Computed values

When a nearest-neighbor Fe_i–Zn_Si pair in Si (elemental silicon) (charge 0, spin 2, about Cs symmetry, nucleus: Si with 4 Si at 2.36 to 2.40 Å and 1 Fe at 2.91 Å, 2.91 Å from the atom with the most spin, mean of 2 alike) is calculated with HSE06 (remark: the isotropic part lacks core polarization), the isotropic ²⁹Si hyperfine coupling a is -6.49 MHz and the axial ²⁹Si hyperfine coupling b (A∥ = a + 2b) is -0.57 MHz.